DFT results

Compound; System; Method; Remark; Result
Si–H bond-breaking reaction of the model silicon cluster SiH2(SiH3)-H with water in the aqueous phase; 3 additional explicit water molecules, pure water, direct pathway without an adduct; DLPNO-CCSD(T)/CBS//B3LYP-D4 plus ωB97M-V/SMD solvation; this method missed its lab check; "Gibbs free energy of association of the separated reactants into the reactant complex at 25 °C 21.6 kJ/mol; activation free energy ΔG‡ for Si–H scission with Si–O bond formation and 4 H transfers at 25 °C (referenced to infinitely separated reactants) 145.9 kJ/mol; ΔGPC relative to isolated reactants (T = 25 °C) -30.9 kJ/mol"
aqueous-phase rupture of the Nb–N linkage in NbO(OH)2-NHNbO(OH)2, a molecular model of surface-oxidised niobium nitride, by HF together with H3O⁺; reactants plus 3 explicit H2O, preformed etchant complex conc. 1 M, incoming group attaches to the metal first; r²SCAN-D4/SMD//B3LYP-D4; "this method missed its lab check; includes the metal's uptake of water; the metal may hold too few waters; forms with a further bridge, which can be much lower, were left out"; "Gibbs free energy of association of the separated reactants into the reactant complex at 25 °C -64.9 kJ/mol; Gibbs free energy difference ΔG at 25 °C of transition state 1 (Nb-F formation accompanied by H transfer) with respect to the sum of the isolated reactants -55.3 kJ/mol; ΔG(separated reactants → intermediate) at 25 °C, with the bond still intact and a new ligand other than water on the metal -110.4 kJ/mol; ΔG of TS2 vs. separated reactants (Nb–N cleavage, 25 °C) -70.1 kJ/mol; ΔGPC relative to isolated reactants (T = 25 °C) -171.6 kJ/mol"
aqueous oxidation of the Si-Si bond of SiH2(OH)-Si(GeH3)3 (a cluster model of SiGe) by peracetic acid; 3 additional explicit water molecules, 1 M etchant, stepwise oxidation; LC-ωPBE-D3(BJ)/SMD//B3LYP-D4; this method missed its lab check; "Gibbs free energy of association of the separated reactants into the reactant complex at 25 °C 19.6 kJ/mol; ΔGIM relative to the sum of the isolated reactants (adduct intermediate, T = 25 °C) 66.6 kJ/mol; TS2 free energy at 25 °C referenced to infinitely separated reactants (Si-O bond making, Si-Si and O-O bond breaking) 96.5 kJ/mol; ΔGPC relative to isolated reactants (T = 25 °C) -483.7 kJ/mol"
the aqueous cleavage of the Si-O bond of SiF3-OSi(OH)3 (a cluster model of SiO2) by HF2⁻; 3 further explicit waters, etchant at 1 mol/L, associative path; ωB97M-V/C-PCM//B3LYP-D4; this method missed its lab check; "Gibbs free energy of association of the separated reactants into the reactant complex at 25 °C 2.2 kJ/mol; Gibbs free energy difference ΔG at 25 °C of transition state 1 (Si-F formation accompanied by H transfer) with respect to the sum of the isolated reactants 6.5 kJ/mol; Gibbs energy change from the separated reactants to the first intermediate (adduct) at 25 °C -31.6 kJ/mol; Gibbs energy change from the separated reactants to transition state 2 (formation of the Si–F bond accompanied by hydrogen transfer) at 25 °C -7.6 kJ/mol; Gibbs free energy of the second intermediate (adduct) relative to the separated reactants at 25 °C -21.1 kJ/mol; Gibbs energy ΔG at 25 °C of the third intermediate (an adduct) referenced to infinitely separated reactants -43.5 kJ/mol"
the aqueous cleavage of the Si-N bond of Si(NH2)3-NHSiH3 (a cluster model of silicon nitride) by OH⁻ with N(CH3)4⁺; 3 further explicit waters, etchant at 1 mol/L, its parts already together, associative path; ωB97M-V/SMD//B3LYP-D4; this method missed its lab check; "Gibbs free energy of association of the separated reactants into the reactant complex at 25 °C 25.3 kJ/mol; ΔG of TS1 for Si-O bond formation at 25 °C with respect to the separate reactants 71.6 kJ/mol; Gibbs energy change from the separated reactants to the first intermediate (adduct) at 25 °C 32.6 kJ/mol; Gibbs free energy of the second transition state (H transfer) relative to the separated reactants at 25 °C 33.5 kJ/mol; Gibbs free energy of the second intermediate (adduct) relative to the separated reactants at 25 °C 15.6 kJ/mol; Gibbs energy ΔG at 25 °C of the third intermediate (an adduct) referenced to infinitely separated reactants 63.8 kJ/mol"
aqueous reaction Si(NH2)2F-NHSiH3 + F⁻ (Si–N cleavage, SiN_x cluster model); 6 added explicit waters, c(etchant) = 1 mol/L, along the associative path; ωB97M-V/SMD//B3LYP-D4; this method missed its lab check; "Gibbs free energy of association of the separated reactants into the reactant complex at 25 °C 9.1 kJ/mol; ΔG of TS1 for Si-O bond formation at 25 °C with respect to the separate reactants 39.8 kJ/mol; Gibbs energy change from the separated reactants to the first intermediate (adduct) at 25 °C 35.3 kJ/mol; Gibbs energy ΔG at 25 °C of transition state 2 (2 hydrogen transfers) referenced to infinitely separated reactants 53.6 kJ/mol; Gibbs free energy of the second intermediate (adduct) relative to the separated reactants at 25 °C 46.9 kJ/mol; free energy of the H-transfer transition state TS3 relative to the isolated reactants at 25 °C 51.0 kJ/mol"
the aqueous cleavage of the V-O bond of VO(OH)2-OVO(OH)2 (a cluster model of V2O5) by HF with H3O⁺; 3 further explicit waters, etchant at 1 mol/L, its parts already together, a path on which the metal first binds the new group; PBE0-D3(BJ)/SMD//B3LYP-D4; "this method missed its lab check; includes the metal's uptake of water; the metal may hold too few waters; forms with a further bridge, which can be much lower, were left out"; "Gibbs free energy of association of the separated reactants into the reactant complex at 25 °C 20.3 kJ/mol; Gibbs free energy difference ΔG at 25 °C of transition state 1 (V-F formation accompanied by H transfer) with respect to the sum of the isolated reactants 42.6 kJ/mol; ΔG(INT1) at 25 °C relative to separated reactants (scissile bond intact, incoming non-water ligand coordinated to the metal) -0.4 kJ/mol; Gibbs free energy of the second transition state (H transfer) relative to the separated reactants at 25 °C 35.2 kJ/mol; Gibbs energy of the 2nd intermediate with respect to the infinitely separated reactants at 25 °C (bond retained, new group other than water coordinated to the metal) 38.0 kJ/mol; G_rel of the 3rd TS (V-O bond-breaking step, T = 25 °C, zero at isolated reactants) 49.4 kJ/mol"
the aqueous cleavage of the Zn-O bond of Zn(OH)(H2O)2-OZn(OH)(H2O)2 (a cluster model of an oxide of In, Ga, Zn or Sn, such as IGZO or ITO) by HF with H3O⁺; 3 further explicit waters, etchant at 1 mol/L, its parts already together, a path on which the metal first binds the new group; LC-ωPBE-D3(BJ)/SMD//B3LYP-D4; "this method missed its lab check; includes the metal's uptake of water; the metal may hold too few waters; forms with a further bridge, which can be much lower, were left out"; "Gibbs free energy of association of the separated reactants into the reactant complex at 25 °C -98.4 kJ/mol; ΔG of TS1 for Zn-F bond formation at 25 °C with respect to the separate reactants -84.8 kJ/mol; ΔG(separated reactants → intermediate) at 25 °C, with the bond still intact and a new ligand other than water on the metal -94.1 kJ/mol; ΔG of TS2 vs. separated reactants (Zn–O cleavage, 25 °C) -65.2 kJ/mol; ΔGPC relative to isolated reactants (T = 25 °C) -81.2 kJ/mol"
aqueous cleavage of the Ge-N bond of Ge(OH)3-NHGeH3 (a cluster model of germanium oxynitride) by HCl; 3 extra explicit H2O, [preassociated etchant] = 1 M, associative mechanism; ωB97M-V/C-PCM//B3LYP-D4; this method missed its lab check; "Gibbs free energy of association of the separated reactants into the reactant complex at 25 °C -20.8 kJ/mol; ΔG of TS1 for Ge-Cl bond formation at 25 °C with respect to the separate reactants -23.5 kJ/mol; ΔGIM relative to the sum of the isolated reactants (adduct intermediate, T = 25 °C) -33.3 kJ/mol; ΔG of TS2 vs. separated reactants (Ge–N cleavage, 25 °C) 9.7 kJ/mol; ΔGPC relative to isolated reactants (T = 25 °C) -35.6 kJ/mol"
the aqueous cleavage of the Si-Cl bond of Si(SiH3)3-Cl (a cluster model of silicon after a halogen's etch) by F⁻; 6 further explicit waters, etchant at 1 mol/L, associative path; LC-ωPBE-D3(BJ)/SMD//B3LYP-D4; this method missed its lab check; "Gibbs free energy of association of the separated reactants into the reactant complex at 25 °C 11.7 kJ/mol; ΔGIM relative to the sum of the isolated reactants (adduct intermediate, T = 25 °C) -16.3 kJ/mol; ΔGPC relative to isolated reactants (T = 25 °C) -29.3 kJ/mol"
aqueous cleavage of the Si-C bond of Si(OH)3-CH2Cl (a cluster model of a low-k film, as made or after a plasma) by acid hydrolysis with H3O⁺; extra explicit H2O: 3, etchant: 1 mol/L, pathway: direct, no adduct; ωB97M-V/SMD//B3LYP-D4; "this method missed its lab check; probably too high, as the hydronium must stay beside the bond"; "Gibbs free energy of association of the separated reactants into the reactant complex at 25 °C 29.4 kJ/mol; Gibbs energy of the transition state relative to the separated reactants (Si-O forms, Si-C breaks and 2 H transfers, 25 °C) 195.9 kJ/mol; ΔGPC relative to isolated reactants (T = 25 °C) -50.8 kJ/mol"
rupture of the Si–N linkage of SiF3-NHSiH3, a molecular model of silicon nitride, by HF together with H3PO4 in aqueous medium; 3 extra explicit H2O, [preassociated etchant] = 1 M, associative mechanism; ωB97M-V/SMD//B3LYP-D4; this method missed its lab check; "Gibbs free energy of association of the separated reactants into the reactant complex at 25 °C 27.2 kJ/mol; Gibbs free energy difference ΔG at 25 °C of transition state 1 (Si-F formation accompanied by H transfer) with respect to the sum of the isolated reactants 34.3 kJ/mol; Gibbs energy change from the separated reactants to the first intermediate (adduct) at 25 °C 4.8 kJ/mol; Gibbs free energy of the second transition state (H transfer) relative to the separated reactants at 25 °C 9.1 kJ/mol; Gibbs free energy of the second intermediate (adduct) relative to the separated reactants at 25 °C -18.4 kJ/mol; free energy of the Si–O bond-forming transition state TS3 relative to the isolated reactants at 25 °C -13.9 kJ/mol"